Simulation summary

When an O atom (bonded to 1 Ga and 3 Zn; to 1 Ga and 2 Zn without the defect; 3.02 Å from the defect) at interstitial H (charge -1; as a hydroxyl; nearest metals Zn at 2.3 Å, Zn at 2.4 Å, Zn at 2.6 Å, Ga at 2.8 Å and Ga at 3.5 Å) in amorphous oxide with a metal composition of In:Ga:Zn = 1:2:1 is calculated with LAK on r²SCAN geometries (remark: such values missed their lab check; a learned potential made the glass; metals trap two of the electrons, and in HSE06 such forms are almost never as stable as charge +1; includes a lasting rearrangement of the glass), the oxygen-17 quadrupolar coupling C_Q is 2.69 MHz.

We ran r²SCAN+rVV10 on wurtzite-type ZnO containing Ga at 12.5% of cation sites and charge-balancing cation vacancies at 6.25% of cation sites (stress-free, one Zn39Ga6O48 SQS, most favourable unconstrained ferroelectric reversal path identified in a cell of 48 f.u.) (remark: not checked against measurements) and found that its polarization switching barrier is 51.8 meV per formula unit.